Computed values

compound; symmetry; case; method; remark; result
AgGaO2; R3m; -; GGA-PBE; -; heat of formation -1.1 eV per atom
Mo2Ti2ZrN5; C2/m; -2% isotropic strain within the (001) plane; GGA-PBE; -; "d_max from Mo to its first coordination shell 2.328 Å; ε⊥ (normal to the (001) plane) 1.478 %"
Al5CuAg4; P-6m2; -; PET-OMat-S (machine-learned potential); -; atomic volume 16 Å^3/atom
TaWS2Se2; P-6m2; +3% biaxial strain in the (0001) plane; optB88-vdW; -; "electronic DOS in a window of about ±0.2 eV centered on the Fermi energy 0.481 states/eV per atom; elastic strain energy 25.83 meV atom⁻¹; average of the two in-plane principal stresses (tension taken as positive) 6.367 GPa"
vacancy-ordered double perovskite PtCs2Cl6; -; -; LDA; -; CBM effective mass 0.78 m0
PtBaP; P213; -1.5% [111] uniaxial strain; PET-OMAD-S (machine-learned potential); -; atomic volume 23 Å^3/atom
InScSiS; P3m1; -; r2SCAN+rVV10; -; atomic volume 24 Å^3/atom
SiGe7; P-43m; -1% biaxial strain in the (110) plane; GFN1-xTB (tight binding); doubtful: the gap is so narrow that the bands may be crossed or inverted; calculated band-gap energy 0.1 eV
NbTa2C3; Immm; -; GGA-PBEsol; -; heat of formation -0.7 eV per atom
TaSbO5; Pmc21; -; GGA-PBEsol; doubtful: the gap is so narrow that the bands may be inverted; CBM effective mass 0.52 m0
Ni3CoGe2Si2; Pm; -; PET-OMat-S (machine-learned potential); -; minimum optical phonon frequency ω_min at the Γ point (imaginary modes negative) 123.7 1/cm
TaScO4; C2/c; -; revPBE; doubtful: it includes the strain energy of another functional's geometry; total-energy difference E − E_P-4m2 -95.25 meV atom⁻¹
ZrNbN2; P-6m2; +4.5% uniaxial strain along [11-20], other dimensions held; PW91; -; "electronic DOS in a window of about ±0.2 eV centered on the Fermi energy 0.456 states/eV per atom; Fermi-surface average of vF 4.018 10⁵ m/s"
AlGa2P2As; P3m1; -; GW (G0W0 from PBE); -; calculated smallest direct gap 2.207 eV
SbB7N8; Imm2; -; LDA; -; electronic DOS in a window of about ±0.4 eV centered on the Fermi energy 0.135 states/eV per atom
Fe2As; P4/nmm; spin-restricted; SCAN; -; electronic DOS in a window of about ±0.2 eV centered on the Fermi energy 1.974 states/eV per atom